{"formula": "IrCu2Al", "sg": "F-43m", "xc": "DFT (LDA)", "remark": "without LO-TO splitting", "maximum zone-center phonon frequency (no LO-TO splitting) [cm⁻¹]": 318}